Computed values

Q: What does DFT (r2SCAN) give for Sc2RhSi2 (C2/m, no. 12)?
A: The Drude plasma frequency is 2.63 eV, the rms band velocity at the Fermi level is 3.00 ×10⁵ m/s, the ρ·λ is 22.6 ×10⁻¹⁶ Ω m², the smallest intraband plasma frequency is 2.19 eV, the largest principal plasma frequency is 2.89 eV and the ρ_0λ along the best axis is 18.7 ×10⁻¹⁶ Ω m².

Q: What does DFT (r2SCAN) give for BaSr2Al4 (Immm)?
A: The Drude plasma frequency is 2.46 eV, the rms band velocity at the Fermi level is 3.27 ×10⁵ m/s, the ρ·λ is 28.2 ×10⁻¹⁶ Ω m², the smallest intraband plasma frequency is 2.09 eV, the largest principal plasma frequency is 2.96 eV and the ρ_0λ along the best axis is 19.1 ×10⁻¹⁶ Ω m².

Task: estimate the DFT (r2SCAN) result for CuCdF6 (R-3, no. 148).
Answer: Drude plasma frequency 0.92 eV, rms band velocity at the Fermi level 1.42 ×10⁵ m/s, ρ·λ 91.0 ×10⁻¹⁶ Ω m², smallest intraband plasma frequency 0.87 eV, largest principal plasma frequency 1.01 eV and ρ_0λ along the best axis 76.5 ×10⁻¹⁶ Ω m²

Task: estimate the DFT (r2SCAN) result for LiZrPt (Cmcm, no. 63).
Answer: Drude plasma frequency 3.62 eV, rms band velocity at the Fermi level 3.94 ×10⁵ m/s, ρ·λ 16.5 ×10⁻¹⁶ Ω m², smallest intraband plasma frequency 3.21 eV, largest principal plasma frequency 3.87 eV and ρ_0λ along the best axis 14.0 ×10⁻¹⁶ Ω m²